Computed values

gaseous Mo(SiHCl2)I3 by ωB97M-V//ωB97X-D3(BJ) => ground-state multiplicity 3
gas-phase protolysis WH2Cp2 + CH3C(O)OH → WH(CH3C(O)O)Cp2 + H2 by r2SCAN-D4//ωB97X-D3(BJ) (remark: the same calculation in ωB97M-V missed its lab check on transition metals' reaction enthalpies) => enthalpy of reaction at 298 K -23.4 kJ/mol
freestanding (010)-oriented Hf0.5Zr0.5O2 thin film 6 cation layers thick, cut from the ferroelectric orthorhombic Pca2_1 phase, polar axis c, Hf and Zr in alternate planes, 2×1 cell, bare, doped with 1 Ti for Hf per 53 Å² cell, dopants in the outermost cation layer by LDA on r2SCAN+rVV10 geometries (remark: not checked against measurements) => energy to dissolve rutile TiO2 in the host and precipitate monoclinic HfO2 -0.579 eV per Ti, dopant-induced shift in the vacuum-level step ΔE_vac (dopant side minus far side) -0.17 eV
bixbyite In2O3 (Ia-3), Ga_In–F_i pair, most stable configuration of each charge state by DD-r2SCAN (remark: not checked against measurements) => relaxation volume of the defect with charge -1, electron chemical potential at the VBM -1.9 Å3, relaxation volume for q = -1, E_F at the CBM -7.6 Å3, minimum dE_f/dε over defect orientations for biaxial tensile strain in the (001) plane, q = -1, E_F at the VBM 16 meV/%, maximum dE_f/dε over defect orientations for biaxial tensile strain in the (001) plane, q = -1, E_F at the VBM 29 meV/%, strain sensitivity of the defect formation energy under [110] uniaxial tensile stress, signed minimum over orientations (q = -1, Fermi level at VBM) -29 meV/%, upper limit over orientations of the formation energy vs. tensile strain slope, uniaxial stress along [110], charge -1, Fermi energy at the valence band edge 41 meV/%
zinc-blende InP (F-43m), H_i center, charge 0, spin 1/2, about C3v symmetry, nucleus: In with 4 P at 2.54 to 2.57 Å and 1 H at 2.77 Å, 4.22 Å from the atom with the most spin, mean of 3 alike by DD-PBE0 on HSE06 geometries (remark: this charge is never the stable one) => net unpaired spin inside the atomic Voronoi polyhedron 0.016 electrons
cubic molybdenum silicide Mo3Si (Pm-3n), Cr3Si-type, uniaxial tension along [100], other stress components relaxed by PBEsol (remark: not checked against measurements; in r2SCAN an instability sets in before the peak) => engineering tensile strain at peak stress 32.5 %
reaction AlH2(hfac)* → AlH(hfac)* + H* on Cu(111), hfac: hexafluoroacetylacetonate by rev-vdW-DF2 (remark: this method missed its lab check; the saddle is mainly another motion than the bond's breaking) => TS energy vs. gas-phase reactant -1.38 eV
Si-I, Al_Si–Se_Si pair, net spin moment: 0 μB for charge +1, 1 μB for charge 0 by HISS (remark: such values missed their lab check) => vertical emission energy for radiative capture of an electron by the defect in charge state +1 0.17 eV, Franck-Condon photoionization energy for electron release from charge 0 0.26 eV, vertical emission energy for radiative hole capture at charge state 0 1.15 eV, vertical excitation energy from the VBM to the defect level, initial charge state +1 1.25 eV
monoclinic Ga2O3, Ca_Ga–V_Ga pair, at Ga sites with 4 O neighbors (average 1.84 Å) and 6 O neighbors (average 2.00 Å), spin moment 1 μB in the +1 charge state and 2 μB in the 0 charge state by r²SCAN (remark: the same atoms are lower as another defect; the spin is unsure; may be a broken-symmetry spin state; the carrier's state changes on the way, so the curve is extrapolated; the carrier changes its orbital on the way; from an extrapolated curve; such barriers missed their lab check, and real ones can be far lower) => classical electron capture barrier at charge +1 from the configuration coordinate diagram 0.95 eV, Marcus activation energy for electron capture by the defect in charge state +1 0.87 eV
12.5 cat% Y-doped polar orthorhombic HfO2 (Pca21) with charge-compensating vacancies on 3.12% of the oxygen sites and dopants sequentially filling neighboring cation layers perpendicular to the c axis, Hf28Y4O62 simulation cell under stress-free conditions, homogeneous 180° switching with the roles of the ferroelectric and spacer layers reversed by PBEsol (remark: the same calculation in r2SCAN+rVV10 missed its lab check; a more distorted form of the stress-free polar phase is lower; real films switch at far lower fields) => ideal coercive field from the steepest point of the switching energy profile, forward 9.1 MV/cm, theoretical intrinsic coercivity from the steepest slope of the polarization-reversal path, backward 6.5 MV/cm
amorphous In-Ga oxide (In:Ga = 1:2), O atom (bonded to 1 In and 2 Ga; 3.99 Å from the defect) at interstitial H (charge -1; as a hydroxyl; nearest metals Ga at 2.4 Å, Ga at 2.6 Å, In at 2.7 Å, Ga at 2.9 Å and In at 2.9 Å) by r²SCAN (remark: such values missed their lab check; a learned potential made the glass; metals trap two of the electrons, and in HSE06 such forms are almost never as stable as charge +1; includes a lasting rearrangement of the glass) => ¹⁷O NMR quadrupolar coupling parameter C_Q 6.08 MHz, electric-field-gradient (EFG) asymmetry η 0.45
cubic ordered Ga0.25Al0.75P (P-43m), Zr_Ga center, ordered phase of the alloy by r²SCAN => Bader charge of the Zr atom in charge state +1 1.91 e
indium gallium oxide (amorphous, 2 In per 1 Ga), In atom (bonded to 6 O; 2.82 Å from the defect) at interstitial H (charge -1; as a hydroxyl; nearest metals In at 2.8 Å, In at 2.8 Å, In at 3.0 Å, In at 3.0 Å and In at 3.2 Å) by HSE06 on r2SCAN geometries (remark: such values missed their lab check, which had only other elements; a learned potential made the glass; metals trap two of the electrons, and in HSE06 such forms are almost never as stable as charge +1; includes a lasting rearrangement of the glass) => ¹¹⁵In quadrupolar coupling constant C_Q 176 MHz
β-Si3N4(0001) with NH2 and NH coverages of 6.0 and 6.0 nm⁻², band of the Si-N stretch of NH2 bonded to Si (mixed with the motion of the slab's own bonds; 7 modes per cell) at the reacting site before the step N-H* + MoCl5 → N-MoCl4* + HCl, A_cell = 1.5 nm² by r2SCAN+rVV10 => bond length averaged over the stretching bonds 1.728 angstrom, axial component of the bond's Cartesian interatomic force constant 20.2 eV/Å²
reaction CH* → C* + H* on Si-terminated HfSi(210) (axes b < c < a) by RPBE//rev-vdW-DF2 (remark: not checked against measurements; the surface itself rearranges) => reaction energy at infinite separation of the adsorbed species 1.01 eV
reaction Ni(CH2CHCH2)(Cp)* → Ni(CH2CHCH2)* + (Cp)* on Si-terminated NiSi2(111) precovered with 5.2 I per nm², lateral cell area: 1.15 nm² by harmonic transition-state theory on RPBE//rev-vdW-DF2 (remark: any barrier to entering the layer is left out; DFT didn't follow the whole path; may be too fast, as any rise to the separated fragments isn't counted) => log₁₀ of the reaction probability per gas-surface collision at 300 °C, without blocking by the layer -24.1